Calculated properties

Formula, Space group, System, Theory, Result
MnFePtNi5, Immm, uniaxial [001] strain of +1%, SevenNet-0 (machine-learned potential), "energy relative to the unstrained cell 0.381 meV/atom; uniaxial stress, positive in tension 1.083 GPa"
Hf2GeSiO8, C2/m, -, PBEsol, energy of formation -2.85 eV/atom